amorphous HfO₂ film surface with an areal OH density of 6.7/nm², reaction C4H9S* + H* → BuSH at a full inhibitor layer of butanethiol (bound by BuSH + OH* → C4H9S* + H2O; 3.3 per nm²), lateral cell area: 1.19 nm² / optB88-vdW//r2SCAN+rVV10 (remark: r2SCAN+rVV10 missed its lab check on layers' densities and losses; one patch of a glass that a learned potential made) / energy barrier to reaction: 0.87 eV / reaction energy before product desorption: 0.87 eV / ΔE_rxn (separated products): 2.41 eV / desorption energy E_des of the gas-phase product: 1.54 eV
Si(111) surface with each topmost Si atom capped by a single OH, etch step (*Si)3Si(OH) + HCl(g) → (*Si)3SiCl + H2O(g) (HCl replacing OH), periodic slab with a lateral area of 1.15 nm² / r2SCAN+rVV10 (remark: this method missed its lab check on barriers; a higher saddle may lie on the way; a lower path may exist; the saddle covers only a later part of the step) / forward barrier from the starting geometry of the path: 0.61 eV / relative TS energy (separated reactants = 0): 0.03 eV
amorphous Al2O3 with 7.2 OH per nm², reaction benzotriazole → C6H4N3* + H* (by N-H scission), 1.11 nm² cell / HSE06-D3(BJ)//r2SCAN+rVV10 (remark: r2SCAN+rVV10 missed its lab check on barriers; a higher saddle may lie on the way; includes a surface proton's move; one patch of a glass that a learned potential made; other bonds change too; the slab has a lower form) / energy barrier with respect to the adsorbed state: 0.54 eV
unpassivated monoclinic ZrO₂(1̄11) surface, reaction HfCl4 → HfCl3* + Cl* (dissociative adsorption), 1.33 nm² slab cell / HSE06-D3(BJ)//r2SCAN+rVV10 (remark: r2SCAN+rVV10 missed its lab check on barriers; a lower path may exist) / activation energy with respect to the adsorbed reactant: 0.80 eV / saddle-point energy relative to the separated reactants: -2.91 eV / reverse barrier height E_b,rev: 0.51 eV
amorphous Ta₂O₅ film surface with an areal OH density of 4.7/nm², reaction O-H* + HfCp(OMe)3 → O-Hf(C5H5)(OMe)2* + MeOH (HfCp(OMe)3 = (cyclopentadienyl)trimethoxohafnium), lateral cell area: 1.27 nm² / r2SCAN+rVV10 (remark: this method missed its lab check on barriers; includes a rearrangement of the surface; one patch of a glass that a learned potential made; the slab has a lower form) / energy barrier with respect to the adsorbed state: 0.63 eV
(2×1)-O/W(110) with 1/2 ML of O at 3-fold sites, reaction H2 → H* + H* (with one H going to the surface's O), lateral cell area: 1.13 nm² / RPBE//r2SCAN+rVV10 (remark: r2SCAN+rVV10 missed its lab check on barriers; a lower path may exist) / energy barrier with respect to the adsorbed state: 1.15 eV / E_TS − E(separated reactants): 1.17 eV
Si₀.₅Ge₀.₅(001) 2×1 surface with spectator H adatoms away from the reaction site, reaction Cl* + H* → HCl(g) (recombinative desorption) at the two atoms of one dimer (Si-Cl and Si-H), 2.46 nm² slab cell / RPBE//r2SCAN+rVV10 (remark: r2SCAN+rVV10 missed its lab check on barriers; no saddle was found; one random arrangement of the alloy) / ΔE‡: 2.42 eV
Ge(100)(2×1) with two H atoms per dimer (one on each Ge), etch step (*Ge)2(*GeH)GeH + H2O(g) → (*Ge)2GeH(OH) + *GeH2 (H2O breaking the Ge-Ge dimer bond), periodic slab with a lateral area of 1.28 nm² / HSE06-D3(BJ)//r2SCAN+rVV10 with a ωB97M-V cluster correction (remark: r2SCAN+rVV10 missed its lab check on barriers) / reaction barrier measured from the adsorbed initial state: 1.45 eV / relative TS energy (separated reactants = 0): 1.26 eV / back-reaction barrier: 1.23 eV / overall energy barrier (largest rise from any state to a later one): 1.45 eV
clean TiN(100) surface, reaction Ru(PhEt)(Et-chd) → Ru(PhEt)* + Et-chd* (Ru(PhEt)(Et-chd) = (1-ethyl-1,4-cyclohexadiene)(ethylbenzene)ruthenium) at a full inhibitor layer of ethanol (bound by EtOH → C2H5O* + ½ H2; 6.7 per nm²), lateral cell area: 1.78 nm² / optB88-vdW//r2SCAN+rVV10 (remark: not checked against measurements; a surface atom is drawn up, over an unknown barrier; from a constrained structure, not a true saddle; its electronic state is in doubt) / energy barrier with respect to the adsorbed state: 6.80 eV
wurtzite ZnO(0001) with a bridging hydroxyl coverage of 5.6 OH/nm², reaction O-H* + ZrCp(NMe2)3 → O-Zr(C5H5)(NMe2)2* + HNMe2 (first ligand exchange), 1.08 nm² slab cell / HSE06-D3(BJ)//r2SCAN+rVV10 (remark: r2SCAN+rVV10 missed its lab check on barriers; other bonds change too; the polar slab has an unscreened field) / activation energy with respect to the adsorbed reactant: 0.36 eV / saddle-point energy relative to the separated reactants: -2.11 eV / E_a,rev (from adsorbed products): 0.52 eV / ΔE‡_overall, largest rise from any state to a subsequent one, desorption step included: 0.36 eV
α-cristobalite SiO₂(101) with 4.9 single Si-OH groups per nm², reaction O-SiH(NMe2)2* + NH3 → O-SiH(NH2)(NMe2)* + HNMe2 (co-reactant's ligand exchange; following O-H* + SiH(NMe2)3 → O-SiH(NMe2)2* + HNMe2; the grafted Si is bonded to one O of the surface), 1.63 nm² slab cell / rev-vdW-DF2//r2SCAN+rVV10 (remark: r2SCAN+rVV10 missed its lab check on barriers; a higher saddle may lie on the way; the saddle covers only a later part of the step; the saddle may be that of another motion) / activation energy with respect to the adsorbed reactant: 0.73 eV / saddle-point energy relative to the separated reactants: 0.07 eV / E_a,rev (from adsorbed products): 0.54 eV / ΔE‡_overall, largest rise from any state to a subsequent one, desorption step included: 0.93 eV
GaAs(100)-(2×2), ending in As dimers with one H each, etch step *AsH + HF(g) → F (on 2 Ga) + *AsH-H (HF splitting its H-F bond), lateral cell area of 1.28 nm² / rev-vdW-DF2//r2SCAN+rVV10 (remark: not checked against measurements) / reaction barrier with respect to the adsorbed reactant: 0.86 eV / transition-state energy vs. reactants at infinite separation: 0.60 eV / transition-state energy relative to the final state, E_TS − E_FS: 0.88 eV
GaN(0001) with adsorbed H, reaction In(CH3)3(g) + H* → In(CH3)2* + CH4(g) (exchange with a surface group; the molecule's C atom bonds to the surface group's H atom, and the rest of the molecule stays on the surface) at a surface Ga atom, H on 3 of every 4 surface atoms, 1.05 nm² slab cell / rev-vdW-DF2//r2SCAN+rVV10 (remark: not checked against measurements; other bonds change too) / forward barrier from the beginning of the reaction path: 2.31 eV / saddle-point energy relative to the separated reactants: 0.76 eV
AlN (101̄0) facet with one Al–NH₂ bond per top Al and one N–H bond per top N, reaction N-AlMe(OiPr)* + NH2 → N-Al(OiPr)(CH2)* + NH3 (hydrogen abstraction by a radical; following N-H* + AlMe2(OiPr) → N-AlMe(OiPr)* + CH4; the grafted Al is bonded to one N and one NH2 of the surface), periodic cell with a 0.93 nm² cross section / r2SCAN+rVV10 (remark: not checked against measurements) / ΔE‡ relative to the adsorbed reactants: 0.16 eV / relative energy of the TS (separated reactants = 0): -0.06 eV / activation barrier for the reverse reaction, starting from the adsorbed products: 0.65 eV / effective activation barrier E_eff (maximum height of any state above any preceding state, desorption included): 0.25 eV
a-Si:H with 10 at.% H (H₁₂Si₁₀₈ model), reaction Si-H + HF → Si-F + H2 of one molecule with one Si-H bond, attack on Si at one representative 1.5 Å bond, its nearest-neighbour distances being 1.50 Å to H and 2.35, 2.36 and 2.36 Å to Si, with the outgoing H attached to 1 Si / r2SCAN on r2SCAN+rVV10 geometries (remark: barely checked against measurements; a learned potential made the glass; probably about 0.2 eV too low, to judge by coupled cluster on molecules) / activation barrier ΔE‡ referenced to the molecule's most stable precursor state at the bond: 1.57 eV
otherwise H-terminated Si(001)-(2×1), reaction SiH2Cl2(g) → SiH2Cl* + Cl* (dissociative adsorption; SiH2Cl goes to the As atom and Cl to the Si atom) at the two atoms of one dimer (bare Si and bare As), 2.36 nm² slab cell / r2SCAN+rVV10 (remark: this method missed its lab check on barriers; a barrierless path may exist; a lower path may exist) / activation energy with respect to the adsorbed reactant: 0.66 eV / saddle-point energy relative to the separated reactants: 0.35 eV / reverse barrier height E_b,rev: 0.71 eV / overall energy barrier (largest rise from any state to a later one): 0.66 eV
clean anatase TiO₂ (101) slab, etch step NF3(g) → F (on 1 Ti) + F (on 2 Ti) + NF (on 1 O), which frees NOF (NF3 breaking its N-F bond), lateral cell area of 1.16 nm² / r2SCAN+rVV10 (remark: not checked against measurements) / reaction barrier with respect to the adsorbed reactant: 0.62 eV / transition-state energy vs. reactants at infinite separation: 0.18 eV / transition-state energy relative to the final state, E_TS − E_FS: 4.07 eV / overall barrier (largest rise from any state to a later one): 0.62 eV
Ru(0001)-(2×2)-O (0.25 ML, hcp sites), reaction HfCl4 → HfCl3* + Cl*, lateral cell area: 1.01 nm² / rev-vdW-DF2//r2SCAN+rVV10 (remark: r2SCAN+rVV10 missed its lab check on barriers) / energy barrier with respect to the adsorbed state: 0.39 eV / E_TS − E(separated reactants): -1.90 eV
clean (001)-oriented Si₀.₇₅Ge₀.₂₅ surface with a 2×1 surface unit cell, reaction Si2H6(g) → Si2H5* + H* (dissociative adsorption) at the two atoms of one dimer (bare Si and bare Si), 2.41 nm² slab cell / HSE06-D3(BJ)//r2SCAN+rVV10 (remark: r2SCAN+rVV10 missed its lab check on barriers; one random arrangement of the alloy) / activation energy with respect to the adsorbed reactant: 0.26 eV / saddle-point energy relative to the separated reactants: -0.56 eV / reverse barrier height E_b,rev: 2.06 eV / overall energy barrier (largest rise from any state to a later one): 0.26 eV
clean (111) facet of Cu, reaction SiH3(NSi2H6) → SiH2(NSi2H6)* + H*, lateral cell area: 0.88 nm² / optB88-vdW//r2SCAN+rVV10 (remark: r2SCAN+rVV10 missed its lab check on barriers) / energy barrier with respect to the adsorbed state: 0.08 eV / E_TS − E(separated reactants): -0.22 eV
amorphous Si3N4 with 4.3 NH2 and 4.3 NH per nm², etch step (*N)2Si(OH)2 + H2O(g) → (*N)Si(OH)3 + *NH (H2O breaking the Si-N back bond; once the site has reacted with 1 H2O), at the Si that starts bonded to O at 1.63, O at 1.66, N at 1.75 and N at 1.79 Å, whose 1.75 Å bond breaks, 1.16 nm² cell / RPBE//r2SCAN+rVV10 (remark: r2SCAN+rVV10 missed its lab check on barriers; its edge-sharing tetrahedra may be unusually reactive; one patch of a glass that a learned potential made; one site of one small amorphous model; the surface is metastable, as it has a lower form) / reaction barrier measured from the adsorbed initial state: 1.90 eV / relative TS energy (separated reactants = 0): 1.76 eV / back-reaction barrier: 0.87 eV